DFT results

compound	space group	case	theory	remark	result
ThSi2 (thorium disilicide)	P6/mmm, #191	neutral vacant silicon site (VSi), 24-site supercell	DFT (PBEsol)	-	density of states within about 0.4 eV of the Fermi level 0.608 states/eV per atom
lanthanum gallium oxide La3GaO	R-3m, #166	sulfur substituting for oxygen (SO), 1 of 7 replaced	DFT (PBEsol)	-	density of states within about 0.4 eV of the Fermi level 0.713 states/eV per atom
TaNb3Al12	P2/m	neutral Nb-on-Al antisite (site 6 of 6), 32-atom cell	rev-vdW-DF2	-	density of states within about 0.4 eV of the Fermi level 0.261 states/eV per atom
La2Rh3Ni	R-3m	Co substituting for Rh, 1 in 12	DFT (PBEsol)	-	density of states within about 0.4 eV of the Fermi level 0.698 states/eV per atom
body-centered cubic vanadium metal	-	-	DFT (PBEsol)	-	density of states within about 0.4 eV of the Fermi level 1.638 states/eV per atom
Sc3RuRh2Ga3 intermetallic	P-62m, #189	-	rMS-RPBEl	-	density of states within about 0.4 eV of the Fermi level 0.688 states/eV per atom
Ga2AsSb	P21	-	DFT (r2SCAN)	-	density of states within about 0.4 eV of the Fermi level 0.363 states/eV per atom
Ti9NbZn2 intermetallic	P4/mmm, #123	hafnium substituting for titanium (HfTi) (site 2 of 4), 1 of 18 replaced	DFT (LDA)	-	density of states within about 0.4 eV of the Fermi level 1.337 states/eV per atom
NbRuIr2 intermetallic	P4/mmm, #123	silver substituting for iridium (AgIr), 1 of 16 replaced	hybrid DFT (HSE06)	-	density of states within about 0.4 eV of the Fermi level 0.443 states/eV per atom
NbSi4C5	I-4m2	B substituting for C (site 2 of 3), 1 in 25	GFN1-xTB (tight binding)	-	density of states within about 0.4 eV of the Fermi level 0.381 states/eV per atom
Hf4Zr4C4N	C2/m, #12	-	HISS	doubtful: the average over energy may be far from the value at the Fermi level itself, and can even change the other way	density of states within about 0.4 eV of the Fermi level 0.257 states/eV per atom
zirconium lead arsenide Zr5Pb3As	P63/mcm, #193	-	DFT (r2SCAN)	-	density of states within about 0.4 eV of the Fermi level 0.484 states/eV per atom
LaCu6In6 intermetallic	C2/m, #12	lead substituting for indium (PbIn) (site 2 of 3), 1 of 12 replaced	DFT (r2SCAN)	-	density of states within about 0.4 eV of the Fermi level 0.276 states/eV per atom
scandium tin telluride ScSnTe	P4/nmm, #129	-	r²SCAN+SOC	-	density of states within about 0.4 eV of the Fermi level 0.452 states/eV per atom
Ag2CuAl5 intermetallic	Cmmm, #65	-	DFT (PBEsol)	-	density of states within about 0.4 eV of the Fermi level 0.361 states/eV per atom
Sr2PtCuAl4 intermetallic	Pm, #6	-	r²SCAN+SOC	-	density of states within about 0.4 eV of the Fermi level 0.408 states/eV per atom
BaFeRhP2	I-4m2	neutral Ba vacancy, 25-atom cell	r²SCAN+rVV10	-	density of states within about 0.4 eV of the Fermi level 0.356 states/eV per atom
Rh4CuZn3 intermetallic	I4/mmm, #139	neutral vacant copper site (VCu), 32-site supercell	DFT (r2SCAN)	-	density of states within about 0.4 eV of the Fermi level 1.066 states/eV per atom
beta-molybdenum digermanide	-	manganese substituting for germanium (MnGe), 25% Mn doping	DFT (PBEsol)	-	density of states within about 0.4 eV of the Fermi level 0.600 states/eV per atom; spin polarisation near the Fermi level 42.79 %; net spin moment of the cell 3.053 μB; largest spin moment on one atom 3.048 μB
Hf4NbCN4	Cm, #8	neutral niobium on the hafnium site (NbHf) (site 4 of 4), 30-site supercell	DFT (r2SCAN)	-	density of states within about 0.4 eV of the Fermi level 0.294 states/eV per atom
molybdenum antimonide Mo5Sb4	I4/m, #87	silicon substituting for antimony (SiSb), 1 of 12 replaced	DFT (PBEsol)	-	density of states within about 0.4 eV of the Fermi level 0.604 states/eV per atom
Ge4SiC	I-4m2, #119	-	PBEsol+D3(BJ)	-	density of states within about 0.4 eV of the Fermi level 0.110 states/eV per atom
tantalum vanadium molybdenum carbide TaVMoC2	R3m, #160	neutral vanadium on the molybdenum site, 35-site supercell	r²SCAN+SOC	-	density of states within about 0.4 eV of the Fermi level 0.574 states/eV per atom
Heusler MgNi2In	-	tin substituting for magnesium (SnMg), 1 of 8 replaced	DFT (LDA)	-	density of states within about 0.4 eV of the Fermi level 0.584 states/eV per atom